Simulation summary

| Compound | System | Method | Calculated smallest direct gap [eV] |
|---|---|---|---|
| HgBiAs | thin (11-20)-oriented layer, about 8 Å thick, with Zn for the outermost Hg | DFT-HSE06 | 0.707 |